{"formula": "Ni2Si", "sg": "Pnma", "case": "W impurity, chemical potentials bounded by the elemental phases or spontaneous vacancy formation, competing compounds not considered", "xc": "r2SCAN", "remark": "this method missed its lab check", "activation energy for Ni-vacancy-mediated diffusion at equilibrium under Ni-rich conditions, referenced to the most stable site [eV]": 3.01, "Si-rich equilibrium activation enthalpy of diffusion via V_Ni, with its most stable site as the zero of energy [eV]": 2.02}